Si(100)-(2×1) with the dangling bond of every dimer atom saturated by one H, surface Si atom (bonded to 3 Si, and to Al of the adsorbate; 0.1 Å above the adsorbate-free surface's top heavy atom) beside the adsorbed product of the step Si-H* + AlEt3 → Si-AlEt2* + C2H6, coverage 0.85 per nm² by r2SCAN+rVV10 (remark: the product may have lower forms) → lower end of the Si–Si bond-length range 2.36 Å, maximum bond distance r_max(Si–Si) 2.42 Å, Si(surface)-Al(adsorbate) bond distance 2.46 Å
clean C54-TiSi₂(001), surface Si atom (bonded to 2 Si and 4 Ti, and to As of the adsorbate; 0.1 Å above the adsorbate-free surface's top heavy atom) beside reacted AsH3 (split into AsH2 (on Si and Ti) and H (on Si and Ti)), coverage 0.64 per nm² by r2SCAN+rVV10 (remark: the thin slab distorts; the surface is metastable, as it has a lower form; other products may be lower) → lower end of the Si–Si bond-length range 2.48 Å, maximum bond distance r_max(Si–Si) 2.58 Å, length of the shortest silicon–titanium bond 2.64 Å, maximum Si–Ti bond length 3.01 Å, Si(surface)-As(adsorbate) bond distance 2.43 Å